DFT results

According to HSE06, Al on In's site next to Mo on In's site in bixbyite In2O3 in Ia-3 (charge +1, spin 1, on the In site with 6 O at a mean 2.18 Å and the In site with 6 O at a mean 2.19 Å, about C1 symmetry, nucleus: Mo with 6 O at 2.01 to 2.17 Å, part of the defect and with the most spin) (remark: not checked against measurements) has an eQV_zz/h for ⁹⁵Mo of 7.71 MHz and an asymmetry parameter η of 0.42. At the HSE06 level, Mo on Al's site in wurtzite AlN in P63mc (charge +1, spin 1, about C3v symmetry, nucleus: Mo with 4 N at 1.96 to 2.06 Å, part of the defect and with the most spin) (remark: not checked against measurements) shows an eQV_zz/h for ⁹⁵Mo of 0.03 MHz.